Computed values

| Formula | Space group | Functional | Electron effective mass [m0] |
|---|---|---|---|
| tetragonal strontium calcium tungsten oxide SrCaW2O8 | I-4 | GAM | 2.78 |
| rhombohedral thallium lithium bismuth chloride TlLi2BiCl6 | R-3 | DFT (PBEsol) | 0.74 |
| cubic LiZrPtGa intermetallic | F-43m | TASK | 2.25 |
| Ca4N2Se | Cmcm | DFT (r2SCAN) | 0.40 |